Simulation summary

With PBEsol, harmonic, we obtain for HfGe (space group Cmcm) (element: Ge) a DFT-PBEsol per-axis ⟨u²⟩^(1/2) of Ge at T = 298 K of 0.070 Å.
Calculations on YGeB (space group I4_1md) (element: Ge) with PBEsol, harmonic yield a DFT-PBEsol per-axis ⟨u²⟩^(1/2) of Ge at T = 298 K of 0.062 Å.
With PBEsol, harmonic, we obtain for the ruthenium germanide RuGe (space group Pm-3m) (element: Ge) a DFT-PBEsol per-axis ⟨u²⟩^(1/2) of Ge at T = 298 K of 0.063 Å.
With PBEsol, harmonic, we obtain for the yttrium palladium germanide YPd2Ge2 (space group I4/mmm) (element: Ge) a DFT-PBEsol per-axis ⟨u²⟩^(1/2) of Ge at T = 298 K of 0.092 Å.